the reaction cod* → cyclo[CH2CH2CHCHCH2CHCHCH]* + H* on Al/Ir-terminated IrAl(110), cod: 1,5-cyclooctadiene | RPBE//rev-vdW-DF2 (remark: not checked against measurements) | reaction energy (each species adsorbed separately): 0.18 eV